Calculated properties

Compound	Symmetry	System	Functional	Remark	Result
Si5GeSn4	R3m	at 4 GPa	r2SCAN meta-GGA	-	lowest ω_opt(Γ) (< 0 if imaginary) 38.36 1/cm
KCuO	I4/mmm	+3% biaxial strain in the (001) plane, other dimensions held	HSE06 hybrid DFT	-	lowest ω_opt(Γ) (< 0 if imaginary) 65.64 1/cm
BaZnGe (barium zinc germanide)	P63/mmc, no. 194	+2.4% biaxial strain in the (0001) plane, other dimensions held	r2SCAN meta-GGA	-	lowest ω_opt(Γ) (< 0 if imaginary) 62.14 1/cm
intermetallic TaTi2Mo5	I4/mmm, no. 139	-	PET-OMAD-S (machine-learned potential)	-	lowest ω_opt(Γ) (< 0 if imaginary) 123.4 1/cm
intermetallic Ir2Hg5	C2/m, no. 12	-	HSE06 hybrid DFT	-	lowest ω_opt(Γ) (< 0 if imaginary) 40.00 1/cm
PtCo2Cu3	P-6m2	-	HSE06 hybrid DFT	-	lowest ω_opt(Γ) (< 0 if imaginary) -67.33 1/cm
Ba2CuNiO4 (barium copper nickel oxide)	C2/m, no. 12	-3% biaxial strain in the (001) plane, other dimensions held	DFT (PBEsol)	-	lowest ω_opt(Γ) (< 0 if imaginary) 54.80 1/cm
LaLuV2O8 (lanthanum lutetium vanadium oxide)	I-4m2, no. 119	-	HSE06 hybrid DFT	-	lowest ω_opt(Γ) (< 0 if imaginary) 92.78 1/cm
Nb2S (niobium sulfide)	P4/nmm, no. 129	-	GFN1-xTB (tight binding)	doubtful: it relaxed to a cell whose proportions differ from the given one's by over 8%	lowest ω_opt(Γ) (< 0 if imaginary) 53.24 1/cm
intermetallic PtNi2Al3	P4/mmm, no. 123	-	r2SCAN meta-GGA	-	lowest ω_opt(Γ) (< 0 if imaginary) 95.74 1/cm
RbSrTlCl6 (rubidium strontium thallium chloride)	P312, no. 149	on the lattice of CsSrTlCl6	DFT (PBEsol)	-	lowest ω_opt(Γ) (< 0 if imaginary) 26.64 1/cm; average high-frequency dielectric constant 2.637; orientationally averaged refractive index in the long-wavelength limit 1.624; extraordinary minus ordinary refractive index -0.106
Ta8CoSi3	P422	-	r2SCAN meta-GGA	-	lowest ω_opt(Γ) (< 0 if imaginary) 98.28 1/cm
rutile MoO2	P42/mnm, no. 136	-	r2SCAN meta-GGA	-	lowest ω_opt(Γ) (< 0 if imaginary) 160.1 1/cm
HgZn2SeTe2	Imm2, no. 44	+1% uniaxial strain along [010]	PET-MAD-S 1.6+D3(BJ) (machine-learned potential)	-	lowest ω_opt(Γ) (< 0 if imaginary) 23.65 1/cm
VTiCN	R3m, no. 160	at 7.5 GPa	SevenNet-l3i5 (machine-learned potential)	-	lowest ω_opt(Γ) (< 0 if imaginary) 146.1 1/cm
TiTa2Mn	P4/mmm	-	DFT (PBEsol)	-	lowest ω_opt(Γ) (< 0 if imaginary) 101.8 1/cm
LiHfIrGe (lithium hafnium iridium germanide)	F-43m, no. 216	+4.5% shear strain between [001] and [110]	DFT (PBEsol)	-	lowest ω_opt(Γ) (< 0 if imaginary) 151.0 1/cm; average high-frequency dielectric constant 16.97; orientationally averaged refractive index in the long-wavelength limit 4.120
γ-P3N5	-	at 16 GPa	r2SCAN meta-GGA	-	lowest ω_opt(Γ) (< 0 if imaginary) 285.3 1/cm; isotropic average of the lattice thermal conductivity tensor at 300 K 126.2 W/mK; Tr(κL)/3 at 300 K with zero isotopic mass variance 126.5 W/mK
K2Ag2SeTe	P-6m2, no. 187	-	r2SCAN meta-GGA	-	lowest ω_opt(Γ) (< 0 if imaginary) 41.06 1/cm
Pt3S2Se4	P3m1, no. 156	-	optB88-vdW	-	lowest ω_opt(Γ) (< 0 if imaginary) 24.80 1/cm
NaO3 (sodium oxide)	P21, no. 4	+1% uniaxial strain along [001], other dimensions held	r2SCAN meta-GGA	-	lowest ω_opt(Γ) (< 0 if imaginary) 81.71 1/cm
KGaO2 (potassium gallium oxide)	P63/mmc, no. 194	on the lattice of KScO2	r2SCAN meta-GGA	-	lowest ω_opt(Γ) (< 0 if imaginary) 53.20 1/cm; average high-frequency dielectric constant 3.648; orientationally averaged refractive index in the long-wavelength limit 1.910; extraordinary minus ordinary refractive index -0.179
L12 Pt3Cd	-	-1.6% biaxial strain in the (001) plane	DFT (PBEsol)	-	lowest ω_opt(Γ) (< 0 if imaginary) 112.7 1/cm
ordered Hf0.5Ti0.5C	Pmmn, no. 59	-	HSE06 hybrid DFT	-	lowest ω_opt(Γ) (< 0 if imaginary) 147.8 1/cm